DFT results

Within PBEsol, ordered Co2Ge0.5Si0.5 in P-6m2, No. 187 is found to have a density of 8.695 g/cm³, a mean distance to the nearest neighbour of 2.300 Å, a lattice constant a of 3.898 Å, a lattice constant c of 4.882 Å and a mean distance from the Co site to its first shell of neighbours of 2.504 Å.